Calculated properties

NiS₂ (nickel disulphide) (space group P3̄m1), (0001) slab, without spin polarization; DFT-r2SCAN; surface energy per unit area 0.04 J m-2
(2 1 0) SrPd₃ surface (space group Pm3̄m); DFT-r2SCAN; surface energy per unit area 0.79 J m-2
(1 1 1) CrB-type ThPt surface; r2SCAN+rVV10; surface energy per unit area 1.39 J m-2
SrNi2Sb2 (space group I4/mmm), (103) surface, no spin; r2SCAN+rVV10; surface energy per unit area 0.73 J m-2
(0001) La₂IrSi₃ surface (space group P6/mmm); DFT-r2SCAN; surface energy per unit area 1.55 J m-2
(0 0 1) RaNiPdSi₂ surface (space group Pbcm), different surface termination, without spin polarization; r2SCAN+rVV10; surface energy per unit area 1.07 J m-2
(112̄2) CdGe₂I₆ surface (space group P3̄1m); r2SCAN+D4; surface energy per unit area 0.19 J m-2
(1 0 5) AcTlSi surface (space group Imma); DFT-r2SCAN; surface energy per unit area 0.55 J m-2
(1 1 1) BaSnS₃ surface (space group Pnma); r2SCAN+rVV10; surface energy per unit area 0.60 J m-2
(0 0 1) RbPd₂P₂ surface (space group P4/mmm), differently terminated; DFT-r2SCAN; surface energy per unit area 0.48 J m-2
(0 0 1) Cs₂SnO₂ surface (space group Pnma); r2SCAN+rVV10; surface energy per unit area 0.23 J m-2
(0 0 1) Sc₂Au₃ surface (space group I4/mmm); DFT-r2SCAN; surface energy per unit area 1.42 J m-2
NbAu2 (space group P6/mmm), (10-12) surface; DFT-r2SCAN; surface energy per unit area 1.72 J m-2
(1 1 0) LaCoSb₂ surface (space group P4/nmm); r2SCAN+rVV10; surface energy per unit area 1.25 J m-2
(0001) Ac₂Th₅Si₁₂ surface (space group P6/mmm); r2SCAN+rVV10; surface energy per unit area 0.49 J m-2
(0 0 1) RbBaAl₃Si surface (space group P4/nmm); DFT-r2SCAN; surface energy per unit area 0.06 J m-2
(1 0 3) CsNiAs surface (space group Pnma); DFT-r2SCAN; surface energy per unit area 0.35 J m-2
(0001) hexagonal tripotassium antimonide surface; r2SCAN+rVV10; surface energy per unit area 0.25 J m-2
(0 0 1) RbIr₂B₂ surface (space group I4/mmm), differently terminated; DFT-r2SCAN; surface energy per unit area 0.68 J m-2
(1 0 2) PdPtCu surface (space group I4mm); DFT-r2SCAN; surface energy per unit area 1.76 J m-2
(213̄0) Zr₃Nb₂Ga₃B surface (space group P6₃/mcm); DFT-r2SCAN; surface energy per unit area 1.97 J m-2
(0001) CaC₆ surface (space group P6₃/mmc); r2SCAN+rVV10; surface energy per unit area 0.56 J m-2
(1 1 0) LuCoIr₂B₂ surface (space group Cmmm), without spin polarization; DFT-r2SCAN; surface energy per unit area 2.34 J m-2
(101̄1) BeZnAl₆As₈ surface (space group P3m1); DFT-r2SCAN (remark: perhaps lowered by a distortion); surface energy per unit area 0.71 J m-2